formula; symmetry; system; theory; result; expt.
B-V2O5; -; biaxial ε∥ = +3%, (010) plane; DFT (r2SCAN); "lowest optical phonon at the zone centre (negative if imaginary) 67.85 cm⁻¹; mean electronic relative permittivity 7.619; long-wavelength refractive index (mean over directions) 2.760"; unstrained V2O5 (Pmmn): electronic permittivity = 4, refractive index = 2.42
Zn4SSe3; P3m1; -; DFT-PBEsol; "lowest optical phonon at the zone centre (negative if imaginary) 43.07 cm⁻¹; mean electronic relative permittivity 6.941; long-wavelength refractive index (mean over directions) 2.635"; -
CoBiS; Pmn2_1; biaxial ε∥ = +0.75%, (010) plane; DFT (r2SCAN); lowest optical phonon at the zone centre (negative if imaginary) 84.87 cm⁻¹; -
CdI2-type HfSe2; -; under uniaxial strain of -1.6% in the [1-100] direction; PET-MAD-S 1.6+D3(BJ) (machine-learned potential); lowest optical phonon at the zone centre (negative if imaginary) 111.0 cm⁻¹; -
Si2CN4; Aea2; -2.4% uniaxial strain along [100]; HISS; lowest optical phonon at the zone centre (negative if imaginary) 106.1 cm⁻¹; -
InGa4P4Sb; R3m; +4.5% shear deformation between [11-20] and [1-100]; DFT-PBEsol; lowest optical phonon at the zone centre (negative if imaginary) 36.02 cm⁻¹; -
CuSi; Immm; -; hybrid DFT (HSE06); lowest optical phonon at the zone centre (negative if imaginary) 66.66 cm⁻¹; -
Ir4NiSi2; R-3m; biaxial ε∥ = +3%, (0001) plane; DFT (r2SCAN); lowest optical phonon at the zone centre (negative if imaginary) 100.5 cm⁻¹; -